Computed values

amorphous Al2O3 on amorphous InGaZn4O7, O atom (bonded to 1 H at 1.00 Å, 1 Al at 1.91 Å and 2 Zn at 2.02 Å; bonded to the added H; 0.5 Å into the amorphous InGaZn4O7 from the interface) at W on Zn's site with added H (charge +5; 1.9 Å into the amorphous InGaZn4O7 from the interface) in a stack; HSE06 (remark: one small model of the interface; includes a wider rearrangement of the stack; an unsure alignment); q_O (IAO, ground state) -0.99 e
HfO2-covered Si(001), O atom (bonded to 2 Si at 1.64 to 1.74 Å with an angle of 148°; 1.7 Å from the defect's centre; 0.2 Å into the amorphous HfO2 from the interface) at a Si dangling bond (backed by two Si and one O) (charge -1; 0.1 Å into the Si from the interface) in a stack; HSE06 (remark: one small model of the interface); q_O (IAO, ground state) -0.89 e